Simulation summary

formula	symmetry	case	functional	remark	result	experiment
In3GaAs3Sb	Pmm2	-	SCAN0	-	theoretical bandgap 1.01 eV	-
tetragonal NaPVO4	I-4, no. 82	-	HSE06	doubtful: the run may have ended in a false, metastable or unconverged electronic or spin state	theoretical bandgap 0.00 eV	-
orthorhombic GaAlB2Sb4	Amm2, no. 38	-	r2SCAN	-	volume 23.4 A^3/atom	-
orthorhombic Ba4Pt2ZnCuSb4	Imm2, no. 44	under uniaxial strain of -3% in the [001] direction, other dimensions fixed	r2SCAN	-	minimum optical phonon frequency ω_min at the Γ point (imaginary modes negative) 46.55 1/cm	-
MoO3	P63	-2.4% biaxial strain in the (10-10) plane	r2SCAN	-	minimum optical phonon frequency ω_min at the Γ point (imaginary modes negative) 161.5 1/cm; average high-frequency dielectric constant 5.929; long-wavelength index of refraction (isotropic average) 2.435	unstrained MoO3 (Pnma): electronic permittivity = 5.31, refractive index = 2.3
V6GaSb	Pm-3	-	SOGGA11	-	average DOS within approximately ±0.2 eV of the Fermi level 1.671 states/eV per atom	-
tetragonal Ga2AlPAs2	I-4m2, no. 119	-	PBEsol	-	E_form -0.38 eV atom⁻¹	-
rutile SnO2	P4_2/mnm, no. 136	uniaxially strained by -3% along [001]	r2SCAN	-	mean ε_trans 1.067 %	-
MoNb4N5	P-6m2	-	r2SCAN	-	average DOS within approximately ±0.2 eV of the Fermi level 0.215 states/eV per atom	-
SbGaS3	R3c	-	r2SCAN	doubtful	average high-frequency dielectric constant 10.81; long-wavelength index of refraction (isotropic average) 3.288	-
MoAu2	Fd-3m	-	r2SCAN	-	volume 17.5 A^3/atom	-
NbTaV	Imma	-	r2SCAN+D3(BJ)-ATM	-	volume 16.8 A^3/atom	-